PET-OMAD-S (machine-learned potential) run on LiBe2SnGe [P4/nmm] finished: mean atomic volume = 16.0 Å³/atom